Computed values

Compound  Space group  System  experiment  Functional  Result
CdAlPS  R3m, No. 160  -  -  GGA-PBEsol  direction-averaged n(0) 2.689
MgV2O6  C2/m  +1.6% biaxial strain in the (001) plane  -  r²SCAN  direction-averaged n(0) 1.960
Al5P3As2  Imm2  -  -  GGA-PBEsol  direction-averaged n(0) 2.969
SnSi6C7  R3m, No. 160  -  -  GGA-PBEsol  direction-averaged n(0) 2.749; birefringence Δn (ne − no) 0.085
ZnMoO4  P21/c  -0.5% biaxial strain in the (001) plane  -  r2SCAN+D3(BJ)  direction-averaged n(0) 1.521
ScAlO3 (scandium orthoaluminate)  R3c, No. 161  -  -  GGA-PBEsol  direction-averaged n(0) 2.057; birefringence Δn (ne − no) -0.063
NaAlS2  R-3m  -  -  GGA-PBEsol  direction-averaged n(0) 2.308; birefringence Δn (ne − no) -0.253
TiSi3C4  P3m1, No. 156  -  -  GGA-PBEsol  direction-averaged n(0) 3.197
ZnGa6SiN8  P-42m, No. 111  -  -  GGA-PBEsol  direction-averaged n(0) 2.433
Sr3PCl3  Pm-3m, No. 221  -  -  GGA-PBEsol  direction-averaged n(0) 2.104; birefringence Δn (ne − no) 0.000
YAlO3 (yttrium monoaluminate)  P21/m, No. 11  -  YAlO3 (perovskite): refractive index 1.94 (emission peak 347 nm)  GGA-PBEsol  direction-averaged n(0) 1.833
ordered Mg0.5Zn0.5Se  I-42d, No. 122  -  -  GGA-PBEsol  direction-averaged n(0) 2.428